Relaxed structures from a DFT study of SiCl2SiCl3 adsorbed on Si/Ti-terminated Ti5Si3(0001)

They can include metastable forms and reference structures, such as a clean host or a free molecule. Learned potentials proposed many of the starting structures, and made any amorphous part.

A slab (Cl5Si38Ti54, net moment 1 μB), relaxed in rev-vdW-DF2 with the first 48 atoms held:
97
Lattice="12.894 0 0 -6.447 11.1665 0 0 0 27.5" pbc="T T F"
Si 6.447 0.807 6
Si 2.525 1.458 6
Si 10.369 1.458 6
Ti 0 1.858 6
Ti 4.838 2.793 6
Ti 8.056 2.793 6
Si 0 4.529 6
Si 3.922 5.18 6
Si 8.972 5.18 6
Ti 6.447 5.58 6
Ti -1.609 6.515 6
Ti 1.609 6.515 6
Si 6.447 8.251 6
Si -2.525 8.902 6
Si 2.525 8.902 6
Ti 0 9.303 6
Ti -4.838 10.237 6
Ti 4.838 10.237 6
Ti 4.298 0 7.276
Ti 8.596 0 7.276
Ti -2.149 3.722 7.276
Ti 2.149 3.722 7.276
Ti -4.298 7.444 7.276
Ti 4.298 7.444 7.276
Ti 1.609 0.929 8.552
Ti 11.285 0.929 8.552
Ti 6.447 1.864 8.552
Si 3.922 2.264 8.552
Si 8.972 2.264 8.552
Si 0 2.915 8.552
Ti 4.838 4.651 8.552
Ti 8.056 4.651 8.552
Ti 0 5.586 8.552
Si -2.525 5.987 8.552
Si 2.525 5.987 8.552
Si 6.447 6.637 8.552
Ti -1.609 8.373 8.552
Ti 1.609 8.373 8.552
Ti 6.447 9.308 8.552
Si -3.922 9.709 8.552
Si 3.922 9.709 8.552
Si 0 10.36 8.552
Ti 4.298 0 9.829
Ti 8.596 0 9.829
Ti -2.149 3.722 9.829
Ti 2.149 3.722 9.829
Ti -4.298 7.444 9.829
Ti 4.298 7.444 9.829
Ti 4.864 2.807 11.041
Ti 8.029 2.806 11.04
Ti 6.447 5.528 11.048
Si 6.447 0.766 11.078
Si 2.559 1.479 11.114
Si 10.334 1.48 11.114
Ti 0 1.829 11.084
Si 0 4.502 11.082
Si 3.889 5.199 11.146
Si 9.003 5.198 11.145
Ti -1.576 6.537 11.071
Ti 1.575 6.537 11.069
Si 6.447 8.194 11.124
Si -2.549 8.919 11.08
Si 2.548 8.919 11.079
Ti 0 9.268 11.07
Ti -4.868 10.251 11.089
Ti 4.868 10.251 11.091
Ti -2.122 3.738 12.539
Ti 2.122 3.736 12.54
Ti -4.263 7.465 12.534
Ti 4.263 7.468 12.535
Ti -2.153 11.146 12.529
Ti 2.154 11.144 12.529
Ti 6.447 1.958 13.398
Ti 1.606 0.931 13.475
Ti 11.287 0.933 13.476
Ti 0 5.561 13.47
Si 6.446 6.639 13.549
Ti -1.613 8.403 13.465
Ti 1.611 8.403 13.464
Ti 6.447 9.302 13.489
Si 3.925 2.259 13.593
Si 8.969 2.258 13.59
Ti 4.796 4.672 13.633
Ti 8.096 4.671 13.633
Si 0 2.875 13.704
Si -2.468 6.025 13.658
Si 2.468 6.025 13.654
Si -3.955 9.737 13.703
Si 3.957 9.738 13.707
Si 0 10.359 13.657
Si 6.445 3.576 15.419
Cl 4.75 4.782 16.166
Cl 8.143 4.778 16.165
Cl 4.765 0.782 17.096
Cl 8.111 0.771 17.089
Si 6.442 1.973 17.178
Cl 6.45 2.935 18.996

A slab (Cl5Si38Ti54, net moment 1.2 μB), relaxed in rev-vdW-DF2 with the first 48 atoms held:
97
Lattice="12.894 0 0 -6.447 11.1665 0 0 0 27.5" pbc="T T F"
Si 6.447 0.807 6
Si 2.525 1.458 6
Si 10.369 1.458 6
Ti 0 1.858 6
Ti 4.838 2.793 6
Ti 8.056 2.793 6
Si 0 4.529 6
Si 3.922 5.18 6
Si 8.972 5.18 6
Ti 6.447 5.58 6
Ti -1.609 6.515 6
Ti 1.609 6.515 6
Si 6.447 8.251 6
Si -2.525 8.902 6
Si 2.525 8.902 6
Ti 0 9.303 6
Ti -4.838 10.237 6
Ti 4.838 10.237 6
Ti 4.298 0 7.276
Ti 8.596 0 7.276
Ti -2.149 3.722 7.276
Ti 2.149 3.722 7.276
Ti -4.298 7.444 7.276
Ti 4.298 7.444 7.276
Ti 1.609 0.929 8.552
Ti 11.285 0.929 8.552
Ti 6.447 1.864 8.552
Si 3.922 2.264 8.552
Si 8.972 2.264 8.552
Si 0 2.915 8.552
Ti 4.838 4.651 8.552
Ti 8.056 4.651 8.552
Ti 0 5.586 8.552
Si -2.525 5.987 8.552
Si 2.525 5.987 8.552
Si 6.447 6.637 8.552
Ti -1.609 8.373 8.552
Ti 1.609 8.373 8.552
Ti 6.447 9.308 8.552
Si -3.922 9.709 8.552
Si 3.922 9.709 8.552
Si 0 10.36 8.552
Ti 4.298 0 9.829
Ti 8.596 0 9.829
Ti -2.149 3.722 9.829
Ti 2.149 3.722 9.829
Ti -4.298 7.444 9.829
Ti 4.298 7.444 9.829
Ti 8.008 2.806 11.025
Ti -4.866 10.255 11.047
Si 6.443 0.764 11.134
Si 2.554 1.481 11.128
Ti -0.013 1.83 11.095
Ti 4.863 2.814 11.058
Si 0.006 4.505 11.143
Si 3.879 5.208 11.132
Si 8.975 5.19 11.094
Ti 6.435 5.538 11.06
Ti -1.598 6.525 11.102
Ti 1.576 6.544 11.074
Si 6.456 8.203 11.123
Si -2.565 8.923 11.143
Si 2.559 8.924 11.11
Ti -0.003 9.263 11.061
Ti 4.877 10.251 11.078
Si 10.325 1.469 11.183
Ti 10.72 3.742 12.41
Ti 4.301 0.01 12.517
Ti 2.147 3.736 12.525
Ti 8.61 7.408 12.525
Ti 4.305 7.474 12.521
Ti 2.149 11.139 12.51
Ti 1.587 0.889 13.51
Ti 6.433 1.901 13.532
Si 8.977 2.241 13.483
Ti 4.851 4.645 13.518
Ti -1.557 8.381 13.53
Ti 1.627 8.395 13.528
Ti 6.465 9.323 13.5
Si -3.862 9.667 13.523
Si 3.876 2.249 13.57
Si 0.015 2.967 13.596
Ti 8.067 4.648 13.55
Ti 0.055 5.624 13.594
Si -2.527 5.991 13.637
Si 2.59 5.981 13.57
Si 6.447 6.672 13.56
Si 3.913 9.714 13.618
Si 0.003 10.422 13.567
Ti 11.247 0.981 13.73
Si -1.548 4.222 15.008
Cl 6.425 3.75 15.201
Cl 0.067 7.535 15.236
Cl -6.329 11.067 15.21
Si 10.696 2.164 16.038
Cl 8.844 2.285 17.029
Cl -0.863 1.992 17.667

A slab (Cl5Si38Ti54, net moment 1.7 μB), relaxed in rev-vdW-DF2 with the first 48 atoms held:
97
Lattice="12.894 0 0 -6.447 11.1665 0 0 0 27.5" pbc="T T F"
Si 6.447 0.807 6
Si 2.525 1.458 6
Si 10.369 1.458 6
Ti 0 1.858 6
Ti 4.838 2.793 6
Ti 8.056 2.793 6
Si 0 4.529 6
Si 3.922 5.18 6
Si 8.972 5.18 6
Ti 6.447 5.58 6
Ti -1.609 6.515 6
Ti 1.609 6.515 6
Si 6.447 8.251 6
Si -2.525 8.902 6
Si 2.525 8.902 6
Ti 0 9.303 6
Ti -4.838 10.237 6
Ti 4.838 10.237 6
Ti 4.298 0 7.276
Ti 8.596 0 7.276
Ti -2.149 3.722 7.276
Ti 2.149 3.722 7.276
Ti -4.298 7.444 7.276
Ti 4.298 7.444 7.276
Ti 1.609 0.929 8.552
Ti 11.285 0.929 8.552
Ti 6.447 1.864 8.552
Si 3.922 2.264 8.552
Si 8.972 2.264 8.552
Si 0 2.915 8.552
Ti 4.838 4.651 8.552
Ti 8.056 4.651 8.552
Ti 0 5.586 8.552
Si -2.525 5.987 8.552
Si 2.525 5.987 8.552
Si 6.447 6.637 8.552
Ti -1.609 8.373 8.552
Ti 1.609 8.373 8.552
Ti 6.447 9.308 8.552
Si -3.922 9.709 8.552
Si 3.922 9.709 8.552
Si 0 10.36 8.552
Ti 4.298 0 9.829
Ti 8.596 0 9.829
Ti -2.149 3.722 9.829
Ti 2.149 3.722 9.829
Ti -4.298 7.444 9.829
Ti 4.298 7.444 9.829
Ti -1.565 6.541 11.047
Ti 1.584 6.532 11.04
Ti 0.001 9.273 11.041
Si 6.446 0.766 11.114
Si 2.548 1.471 11.082
Si 10.342 1.47 11.08
Ti -0.002 1.818 11.071
Ti 4.863 2.808 11.084
Ti 8.03 2.813 11.088
Si 0 4.493 11.143
Si 3.885 5.2 11.114
Si 9.021 5.208 11.125
Ti 6.45 5.548 11.091
Si 6.444 8.223 11.079
Si -2.557 8.921 11.145
Si 2.559 8.922 11.079
Ti -4.874 10.256 11.069
Ti 4.867 10.255 11.071
Ti 4.273 0.016 12.539
Ti 8.612 0.014 12.529
Ti 2.148 3.691 12.54
Ti 10.746 3.682 12.534
Ti 4.32 7.452 12.529
Ti 8.559 7.463 12.534
Ti 1.534 8.331 13.402
Ti 1.632 0.941 13.47
Ti 11.256 0.919 13.465
Ti 6.443 1.866 13.475
Ti 4.836 4.647 13.476
Ti 8.061 4.654 13.488
Si -2.527 5.986 13.548
Ti 6.424 9.29 13.465
Ti 0.003 5.542 13.631
Si 2.528 5.993 13.589
Ti -1.647 8.398 13.63
Si 0.006 10.36 13.592
Si 3.957 2.285 13.703
Si 8.931 2.28 13.703
Si -0.005 2.845 13.66
Si 6.44 6.593 13.707
Si -3.983 9.738 13.655
Si 3.925 9.71 13.659
Si 0.123 7.515 15.416
Cl -0.068 5.447 16.167
Cl -1.762 8.388 16.164
Cl 3.388 7.453 17.093
Cl 1.737 10.36 17.076
Si 1.522 8.316 17.169
Cl 0.679 7.857 18.988

A slab (Cl5Si38Ti54, net moment 2.9 μB), relaxed in rev-vdW-DF2 with the first 48 atoms held:
97
Lattice="12.894 0 0 -6.447 11.1665 0 0 0 27.5" pbc="T T F"
Si 6.447 0.807 6
Si 2.525 1.458 6
Si 10.369 1.458 6
Ti 0 1.858 6
Ti 4.838 2.793 6
Ti 8.056 2.793 6
Si 0 4.529 6
Si 3.922 5.18 6
Si 8.972 5.18 6
Ti 6.447 5.58 6
Ti -1.609 6.515 6
Ti 1.609 6.515 6
Si 6.447 8.251 6
Si -2.525 8.902 6
Si 2.525 8.902 6
Ti 0 9.303 6
Ti -4.838 10.237 6
Ti 4.838 10.237 6
Ti 4.298 0 7.276
Ti 8.596 0 7.276
Ti -2.149 3.722 7.276
Ti 2.149 3.722 7.276
Ti -4.298 7.444 7.276
Ti 4.298 7.444 7.276
Ti 1.609 0.929 8.552
Ti 11.285 0.929 8.552
Ti 6.447 1.864 8.552
Si 3.922 2.264 8.552
Si 8.972 2.264 8.552
Si 0 2.915 8.552
Ti 4.838 4.651 8.552
Ti 8.056 4.651 8.552
Ti 0 5.586 8.552
Si -2.525 5.987 8.552
Si 2.525 5.987 8.552
Si 6.447 6.637 8.552
Ti -1.609 8.373 8.552
Ti 1.609 8.373 8.552
Ti 6.447 9.308 8.552
Si -3.922 9.709 8.552
Si 3.922 9.709 8.552
Si 0 10.36 8.552
Ti 4.298 0 9.829
Ti 8.596 0 9.829
Ti -2.149 3.722 9.829
Ti 2.149 3.722 9.829
Ti -4.298 7.444 9.829
Ti 4.298 7.444 9.829
Ti 0.001 1.829 11.041
Ti -4.863 10.254 11.04
Ti 4.882 10.264 11.048
Si 6.444 0.778 11.079
Si 2.56 1.478 11.078
Si 10.336 1.477 11.146
Ti 4.867 2.811 11.07
Ti 8.02 2.812 11.069
Si -0.002 4.489 11.114
Si 3.895 5.192 11.08
Si 8.995 5.193 11.082
Ti 6.444 5.541 11.071
Ti -1.584 6.53 11.084
Ti 1.583 6.535 11.088
Si 6.447 8.216 11.145
Si -2.562 8.921 11.114
Si 2.574 8.931 11.124
Ti 0.003 9.27 11.091
Ti 4.32 0.008 12.529
Ti 8.558 0.018 12.534
Ti 2.165 3.736 12.528
Ti 10.719 3.739 12.54
Ti 4.298 7.405 12.534
Ti 8.596 7.414 12.54
Ti 1.529 0.884 13.399
Ti 6.423 1.849 13.464
Ti 4.812 4.639 13.465
Ti 8.076 4.663 13.47
Ti -0.004 5.589 13.475
Ti -1.611 8.37 13.476
Ti 1.615 8.376 13.489
Si 3.921 9.709 13.549
Ti 11.246 0.955 13.631
Si 0.006 2.916 13.592
Ti 6.45 9.266 13.633
Si -3.919 9.715 13.591
Si 3.922 2.265 13.658
Si 8.911 2.294 13.654
Si -2.491 6.007 13.703
Si 2.485 6.002 13.703
Si 6.442 6.57 13.658
Si -0.008 10.317 13.707
Si 0.124 0.077 15.419
Cl 11.126 0.943 16.164
Cl 6.38 9.174 16.167
Cl 3.382 0.036 17.096
Cl 1.712 2.934 17.088
Si 1.511 0.887 17.177
Cl 0.676 0.41 18.996
